formula & symmetry & system & functional & remark & result \\
\hline
carbon & Fd-3m, no. 227 & Li interstitial, charge 0, 1 unpaired e⁻, defect conc. 1E20/cm³ & r2SCAN + T-matrix and Boltzmann transport & this method missed its lab check; leaves out scattering by the defect's spin or reorientation & lattice thermal conductivity at 200 K 2220 W/(m K); lattice thermal conductivity at 400 K 699 W/(m K); lattice thermal conductivity at 600 K 514 W/(m K) \\
H3PO4-mediated water attack that cleaves the Si–O bond of Si(CH3)(OH)2-OSiH3 (a molecular model of a low-κ organosilicate) in aqueous solution & - & 3 additional explicit water molecules, 1 M etchant, associative mechanism & ωB97M-V/SMD//B3LYP-D4 & this method missed its lab check; a structure keeps a stray imaginary mode & Gibbs energy of the product complex relative to the separated reactants (25 °C) 31.2 kJ/mol \\
a-InGaZnO (In:Ga:Zn = 1:2:1) & - & undefected host, quenched structure no. 6 & HSE06 ΔSCF on r2SCAN geometries & such values missed their lab check; a learned potential made the glass & change in the mean binding-energy difference O 1s less In 3d (relative to crystalline In2O3) 0.15 eV; change in the mean binding-energy difference O 1s less Ga 2p (relative to crystalline β-Ga2O3) -0.29 eV; change in the mean binding-energy difference O 1s less Zn 2p (relative to crystalline ZnO) -0.30 eV \\
Ge at the (10-13)[1-210] symmetric tilt grain boundary in hcp Ru & - & one solute atom per 0.67 nm² & RPBE & only its sign in r2SCAN was checked against measurements & Rice-Wang change in the work of separation per solute atom (negative if embrittling) (solute at its most stable site on either fracture surface) -1.39 eV \\
AlSc & Pm-3m, no. 221 & Al-site Nb & DFT (r2SCAN) & not checked against measurements & solution energy (against bulk Nb and bulk Al) 0.26 eV \\
gallium dangling bond back-bonded to three nitrogen atoms near the interface of SiO2 on polar GaN faces & - & 0.7 Å into the GaN from interface 1, the Ga face, (0001), of GaN against SiO2, total charge 0, reaction: among the atoms of Ga-Cl + H2O, a step that breaks Ga-O, Ga-O and Ga-Cl and forms Ga-Cl, Ga-O and Ga-O & DFT (r2SCAN) & one path at one site in one model; a more direct path may be much lower; not checked against measurements & forward barrier 1.33 eV; reverse barrier 1.70 eV \\
InGaZnO4 in a low-density amorphous state at 5.53 g/cm³ & - & O atom (neighbours Ga at 1.84 Å (which has 4 O), Zn at 2.05 Å (4 O), Zn at 2.14 Å (4 O), Zn at 2.21 Å (5 O)), pristine, quenched model 5, 1 eV broadening, energies calibrated against the measured ZnO peak & r2SCAN with half a core hole & not checked against measurements; a learned potential made the glass & peak cross-section of the O K-edge absorption (1st of 3 peaks) 1.04 Mb; peak cross-section of the O K-edge absorption (2nd of 3 peaks) 0.98 Mb; peak cross-section of the O K-edge absorption (3rd of 3 peaks) 0.88 Mb \\
AlN (P63mc) with Sn on 6.25% of the Al sites (3.0×10²¹ cm⁻³) & - & periodic array of neutral dopants, at the undoped r2SCAN lattice, no spin-orbit coupling & TASK on r2SCAN geometries & not checked against measurements; its carriers are neither clearly free nor bound & band velocity relative to the undoped band's (corrected for the array's band folding, conduction band, at the level that one electron per dopant would reach) 0.99; spectral weight kept by the unfolded band (conduction band, at the level that one electron per dopant would reach) 61 %; share of the band on Sn (conduction band, at the level that one electron per dopant would reach) 38 %; share of the band on the replaced atom before doping (conduction band, at the level that one electron per dopant would reach) 5.7 % \\
adsorbate-free Rh(111) & - & reaction NH3 → NH2* + H* (dissociative adsorption), 0.99 nm² surface cell & r2SCAN+rVV10 & r2SCAN+rVV10's magnetism here may be an artefact & H-N distance at the transition state (a bond that the reaction breaks) 1.43 Å; lower bound on the transition state's imaginary frequency 1184 cm-1 \\
a-InGaZnO (In:Ga:Zn = 2:1:2) & - & In atom (bonded to 6 O; 3.21 Å from the defect) at an O vacancy holding two H (charge +2; as one H on metal and a hydroxyl; the missing O was bonded to 2 In and 1 Zn; nearest metals In at 1.8 Å, Zn at 2.5 Å, Zn at 2.7 Å, In at 2.8 Å and Zn at 3.2 Å) & HSE06 on r2SCAN geometries & such values missed their lab check, which had only other elements; a learned potential made the glass; the structure isn't a minimum in HSE06; includes a lasting rearrangement of the glass; the sign means little, as η is near 1 & quadrupole coupling C_Q of ¹¹⁵In -131 MHz \\
4H-SiC & P63mc & P on Si's site next to a vacancy of C, on the quasi-cubic site of C and the quasi-cubic site of Si, net spin 0 μB at charge +1 and 1 μB at charge 0, in a metastable form at charge +1 & DD-r2SCAN & - & mass-weighted displacement ΔQ between the charge states (+1/0) 1.72 amu^½ Å; largest displacement of an atom between the charge states (+1/0) 0.19 Å \\
Al(CH3)2 on Al/Ir-terminated IrAl(110) with 7.8 preadsorbed CH3 per nm² & - & surface cell area 1.02 nm² & rev-vdW-DF2 & this method missed its lab check on clean surfaces; an adsorbed state may be short-lived & formation energy (against Al(s), CH4(g) and H2(g)) 1.14 eV; change in adsorption energy from the clean surface (positive if weaker) 1.62 eV \\
oxygen in place of carbon close to where SiO2 meets the polar surfaces of the 4H polytype of SiC & - & 0.5 Å deep in 4H-SiC from interface 1, SiO2 on the (0001) Si face, 4-fold Si-coordinated site & hybrid DFT (HSE06) & one site in one model; its depth differs with its charge; this method missed its lab check; includes rebonding & vertical level above valence band of 4H-SiC (charge 0 to +1) 0.12 eV; relaxation energy after the vertical transition (charge 0 to +1) 1.85 eV; mass-weighted displacement ΔQ between the charge states (+1/0) 7.4 amu^½ Å \\
reconstructed (101) surface of α-cristobalite SiO2 with NH2, with 3.7 HF per nm² adsorbed & - & reaction HF(g) → HF(surface, split or whole), 1.63 nm² surface cell & rev-vdW-DF2//r2SCAN+rVV10 & not checked against measurements; the surface is metastable, as it has a lower form & mean reaction energy (from zero up to this coverage) -1.12 eV; mean reaction energy (from 2.5 per nm² up to this coverage) -1.02 eV \\
amorphous TiB2 with one Ti atom replaced by In & - & site average & DFT (r2SCAN) & not checked against measurements; a learned potential made the glass & substitution energy (against bulk In and bulk Ti) 3.91 eV \\
anosovite-type tantalum(V) nitride & - & Fe interstitial, best-case growth conditions for incorporation, μ_Fe = 0 eV with the elemental standard state as zero & r2SCAN with HSE06 band edges & a lower state may be missing; not checked against measurements & formation energy with Fermi level at valence band top (charge +4) -3.57 eV; formation energy with Fermi level at valence band top (charge +3) -2.95 eV; formation energy with Fermi level at valence band top (charge +2) -2.20 eV; formation energy with Fermi level at valence band top (charge +1) -0.72 eV; formation energy with Fermi level at valence band top (charge 0) 1.35 eV; formation energy with Fermi level at valence band top (charge -2) 6.78 eV \\
a-InGaZnO (In:Ga:Zn = 4:2:3) & - & In atom (with a share of the trapped electrons; neighbours O at 2.05, 2.16, 2.20, 2.31 and 2.42 Å; nearest metal Zn at 2.98 Å; 2.14 Å from the defect) at an O vacancy with one H 3.4 Å away (charge -1; as H on metal; the missing O was bonded to 1 In, 1 Ga and 2 Zn; the metals nearest to the vacant site are In at 1.4 Å, In at 2.1 Å, In at 2.1 Å, Zn at 3.0 Å and Ga at 3.4 Å) & HSE06 ΔSCF on r2SCAN geometries & not checked against measurements; a learned potential made the glass; metals trap two of the electrons, and in HSE06 such forms are almost never as stable as charge +1; without the cell's charged background, about 0.2 eV higher per unit of positive charge & core-level In 3d binding-energy shift (relative to its element's mean in the defect-free film) -0.52 eV \\
adsorbate-free Mo(110) & - & gain peak (mostly the antisymmetric C-H stretch of CH3 bonded to Si) in the infrared difference spectrum (after less before, reacting groups only, field normal to the surface, 20 cm-1 line width) of the step SiHMe3 → SiMe3* + H*, cell area 1.1 nm² & r2SCAN+rVV10 & not checked against measurements; the product may have lower forms & infrared intensity gained (per cell, as that of one line of the same height) 2.8 km/mol \\
gaseous RhMe & - & name: methylrhodium & binary-encounter-Bethe (BEB) theory on G0W0 levels//ωB97X-D3(BJ) & not checked against measurements; a ground state's spin is unsure & electron-impact ionization rate coefficient (Maxwellian electrons, kT = 2 eV) 8.3e-16 m³/s; electron-impact ionization rate coefficient (Maxwellian electrons, kT = 3 eV) 4.9e-15 m³/s; electron-impact ionization rate coefficient (Maxwellian electrons, kT = 5 eV) 2.4e-14 m³/s; electron-impact ionization rate coefficient (Maxwellian electrons, kT = 10 eV) 9.8e-14 m³/s \\
α-molybdenum ditelluride & - & Mo-site Sn, under the most favourable growth conditions for the dopant, Δμ_Sn = -0.58 eV and Δμ_Mo = -0.92 eV relative to the elemental phases & r2SCAN+rVV10 with HSE06 band edges & not checked against measurements & formation energy with Fermi level at valence band top (charge +2) 2.65 eV; formation energy with Fermi level at valence band top (charge +1) 2.37 eV; formation energy with Fermi level at valence band top (charge 0) 2.67 eV; formation energy with Fermi level at valence band top (charge -1) 3.25 eV; formation energy with Fermi level at valence band top (charge -2) 4.22 eV; formation energy with Fermi level in mid gap 2.66 eV \\
wurtzite aluminum nitride & P63mc, no. 186 & N vacancy adjacent to N-site S, most stable geometry for each charge state & hybrid DFT (HSE06) & not checked against measurements & transition level above the valence band top at a hydrostatic volume change of -1.5% (0/-1) 4.947 eV; transition level above the valence band top at a hydrostatic volume change of +1.5% (0/-1) 4.899 eV; transition level above the valence band top at -2% biaxial strain in the (001) plane (0/-1) 5.104 eV; transition level above the valence band top at +2% biaxial strain in the (001) plane (0/-1) 4.734 eV; transition level above the valence band top at -1% strain under uniaxial stress along [100] in the most favourable orientation (0/-1) 4.957 eV; transition level above the valence band top at +1% strain under uniaxial stress along [100] in the most favourable orientation (0/-1) 4.887 eV \\
zinc-blende gallium arsenide & F-43m, no. 216 & Ga-site Sn adjacent to As-site N, charge 0, spin 1/2, about C3v symmetry, nucleus: Ga with 1 N at 2.03 Å and 3 As at 2.47 to 2.52 Å, 2.03 Å from the atom with the most spin, mean of 3 alike & PBEsol on HSE06 geometries & a mean over unlike nuclei or directions; the isotropic part lacks core polarization & isotropic ⁶⁹Ga hyperfine coupling a 50.7 MHz; axial ⁶⁹Ga hyperfine coupling b (A∥ = a + 2b) 3.30 MHz \\
ruthenium monosilicide & Pm-3m, no. 221 & - & DFT (r2SCAN) & - & bulk modulus 279 GPa \\
perovskite SrZrO3 supercell of 8 formula units with 2 Zr replaced by Y and 1 O removed & - & lowest-energy config. found, stress = 0, SG Pm, pseudocubic a ≤ b ≤ c, single domain, 0 K, const. strain & DFT (LDA) & the same calculation in r2SCAN+rVV10 missed its lab check; the cell is polar, so this may be a frozen ferroelectric's response & mean static permittivity 30.9; static permittivity along a 38.5; static permittivity along b 26.4; static permittivity along c 27.8 \\
nickel disilicide & Fm-3m, no. 225 & F hopping between interstitial positions & RPBE on rescaled r2SCAN geometries & not checked against measurements & migration barrier for diffusion in three dimensions (without zero-point energy) 0.88 eV; migration barrier for diffusion in three dimensions (with zero-point energy from r2SCAN) 0.88 eV \\
(110) surface of CuCl & - & reaction Cu(acnac)* → Cu vacancy + Cu(acnac)(g) (acnac = 4-iminopent-2-en-2-olate) at a top Cu atom (originally bonded to 3 Cl), 1.60 nm² surface cell & r2SCAN+rVV10 & not checked against measurements; the whole slab distorted, so it may not be the real surface & desorption energy of the etch product 2.65 eV \\
SiHN(C(CH3)(NCH3))(CH3)* + H* formation from SiH2N(C(CH3)(NCH3))(CH3)* on (110)-oriented, Co/Si-terminated CoSi2 & - & - & rev-vdW-DF2 & this method missed its lab check & activation barrier from the adsorbed reactant 0.13 eV \\
clean p(2×2)-reconstructed Si0.5Ge0.5(100) surface with asymmetric dimers & - & F atom (bonded to Ge of the surface) of reacted SF6 (split into F3S (on Ge), F (on Ge) and 2 × F (on Si)), adsorbed at a surface density of 0.82 × 10¹⁴ per cm² & r2SCAN ΔSCF on r2SCAN+rVV10 geometries & not checked against measurements; one random arrangement of the alloy; other products may be lower & core-level F 1s binding-energy shift (relative to F bonded to S in gaseous SF6) -5.96 eV; initial-state part of the F 1s shift (relative to F bonded to S in gaseous SF6) -2.94 eV; final-state (screening) part of the F 1s shift (relative to F bonded to S in gaseous SF6) -3.02 eV \\
bond scission in adsorbed SiCl2CH3 yielding SiClCH3* + Cl* on the Si/Ti-terminated (131) plane of the C54 polymorph of TiSi2 (Miller indices for a < b < c) & - & - & rev-vdW-DF2 & not checked against measurements & reaction energy (each species adsorbed separately) -0.37 eV \\
Mo(cyclo[CCHCHCHCH])Cp adsorbed on Mo/Si-terminated tetragonal MoSi2(110) & - & - & rev-vdW-DF2 & an adsorbate's ring lies on the surface, and has nearly left its metal & shortest bond from adsorbate Mo to surface Si 2.42 Å; shortest bond from adsorbate Mo to surface Mo 2.61 Å; shortest bond from adsorbate C to surface Si 2.35 Å; shortest bond from adsorbate C to surface Mo 2.33 Å; longest Mo-C bond length within the adsorbate 2.39 Å; longest C-C bond length within the adsorbate 1.45 Å \\
InAlP2:C (P-4m2, [C] = 3.4×10²⁰ cm⁻³, 3.12% of In sites) & - & ordered (non-random) alloy, ordered array of neutral dopants, undoped-host r2SCAN cell, site point group Cs, SOC off & LAK on r2SCAN geometries & not checked against measurements; another form is close in energy, and other methods may prefer it & shift of the valence band edge on doping (aligned at the host's cores) 0.043 eV; spectral weight kept by the valence band edge 71 %; share of the valence band edge on C 0.3 %; spin splitting of the valence band edge (minority minus majority) 0.016 eV; shift of the conduction band edge on doping (aligned at the host's cores) 0.043 eV; spectral weight kept by the conduction band edge 80 % \\
TiRu & Pm-3m, no. 221 & La diffusing by the vacancy mechanism, replacing titanium, with a titanium-site vacancy as its partner & PBEsol on r2SCAN geometries & not checked against measurements; an upper bound; activation energies built on it missed their lab check & migration barrier (in all three dimensions) 2.83 eV; top of the highest hop in which the guest moves (above the lowest guest-vacancy pair) 0.78 eV \\